BeCdSnSiP4 (I-4) | MS2 | m_e*: 0.32 m_0